Computed values

Q: What does RPBE//rev-vdW-DF2 give for the (100) facet of CuAl (C2/m, monoclinic) (outer planes as cut: Al/Cu/Cu/Al at depths of 0.0/0.9/1.0/1.9 Å, axes: 12.1 × 4.1 × 6.9 Å) (remark: not checked against measurements)?
A: The workfunction is 4.01 eV.

Task: estimate the r2SCAN+rVV10 result for monoclinic (P21/c) Hf0.25Zr0.75O2 with Ca on 3.12% of the cation sites and compensating vacancies on 1.56% of the O sites (stress-free, one quasi-random Zr24Hf7CaO63 cell).
Answer: mean Bader charge on Ca atoms 1.57 e, mean Bader charge on Zr atoms 2.68 e, mean Bader charge on Hf atoms 2.72 e and mean Bader charge on O atoms -1.35 e

Task: estimate the ωB97X-D3(BJ) result for gaseous BeI⁺ (singlet, cation of: beryllium monoiodide).
Answer: ZPVE 0.047 eV and harmonic vibrational frequency 759 cm⁻¹

Q: What does r2SCAN with half a core hole give for an O atom (neighbours Ga at 1.84 Å (which has 4 O), Ga at 1.88 Å (5 O), In at 2.24 Å (5 O); 3.86 Å from the defect) at an O vacancy (charge +2; the missing O was bonded to 2 In and 1 Ga; nearest metals In at 2.1 Å, In at 2.7 Å, Ga at 3.0 Å, Ga at 3.1 Å and Ga at 3.2 Å) in a-In-Ga-O (cation ratio In:Ga = 1:1) (1 eV broadening, energy scale calibrated to ZnO's measured peak) (remark: such values missed their lab check; a learned potential made the glass; includes a lasting rearrangement of the glass)?
A: The rising-edge energy at 0.25 Mb in the O K-edge absorption spectrum is 532.16 eV, the O K-edge absorption centroid position in the 528–548 eV window is 539.16 eV, the energy position of peak 1 of 2 in the O K-edge X-ray absorption near-edge structure is 534.8 eV and the E$_{peak}$ (O K-edge XAS, 2nd of 2 peaks) is 539.8 eV.

Q: What does transition-state theory on rev-vdW-DF2//r2SCAN+rVV10 give for the reaction O-H* + Hf(MeCp)2Me2 → O-Hf(MeCp)2Me* + CH4 (Hf(MeCp)2Me2 = dimethylbis(methylcyclopentadienyl)hafnium) at a full inhibitor layer of acetic acid (bound by AcOH + OH* → C2H3O2* + H2O; 3.4 per nm²), less one molecule per cell, on amorphous SiO$_2$ surface bearing 4.1 OH groups per nm² (1.45 nm² cell, gas at 10 Pa) (remark: not checked against measurements; an unconfirmed saddle; one patch of a glass that a learned potential made; the slab has a lower form; with estimated vibrations)?
A: The Arrhenius activation energy for reaction from the adsorbed state (250 °C) is 0.68 eV, the log k (base 10, k in s⁻¹) for the surface reaction from the adsorbed state at 250 °C is 4.7, the decadic logarithm of the reverse reaction rate constant, k in s⁻¹, at 250 °C is -11.7 and the log10 of the reaction probability at 250 °C is -7.9.

Task: estimate the CCSD(T)//ωB97X-D3(BJ) result for the ligand-exchange pathway from TiI4 + SiH2Cl2 to TiClI3 + SiH2ClI in the gas phase (remark: not checked against measurements).
Answer: enthalpy of reaction at 298 K 14.1 kJ/mol

Task: estimate the ωB97M-V//ωB97X-D3(BJ) result for gaseous Zn(CH2SiMe3) (name: (trimethylsilylmethyl)zinc) (remark: not checked against measurements).
Answer: EA (adiabatic) 1.09 eV

Q: What does harmonic transition-state theory on r2SCAN+rVV10//rev-vdW-DF2 give for the reaction MoF6* + H* → MoF5* + HF* on Mo/N-terminated β-Mo2N(001) (remark: the same calculation in rev-vdW-DF2 missed its lab check on barriers; may include the slab's own magnetism; the saddle has no imaginary mode on a rigid slab; a lower path, on which other bonds change too, may exist)?
A: The base-10 logarithm of the per-site forward rate constant in s⁻¹ at 200 °C and unit coverages is -5.9, the base-10 logarithm of the per-site forward rate constant in s⁻¹ at 300 °C and unit coverages is -3.0 and the base-10 logarithm of the per-site forward rate constant in s⁻¹ at 400 °C and unit coverages is -1.0.